Computed values

PBE predicts that KTl2Bi (Fm-3m) has a formation energy of -0.20 eV/atom. MACE-MPA-0+D3(BJ) (machine-learned potential) predicts that In2Ga3AlSb6 (No. 8) has a formation energy of -0.09 eV/atom. PET-MAD-S 1.6 (machine-learned potential) predicts that CsTlF3 (Fm-3m) has a formation energy of -2.47 eV/atom. MACE-MPA-0 (machine-learned potential) gives Sr3CaZn2N4 (Amm2) a formation energy of -0.63 eV/atom. optB88-vdW predicts that MnFe3 (No. 65) has a formation energy of 0.04 eV/atom. PET-OMat-S (machine-learned potential) predicts that CsRbLu2Se4 (No. 12) has a formation energy of -1.69 eV/atom. PBE+D3(BJ) predicts that AlGa2B3N3P3 (P-62m) has a formation energy of -0.20 eV/atom. SevenNet-0 (machine-learned potential) gives KLaSiCO6 (No. 31) a formation energy of -2.39 eV/atom.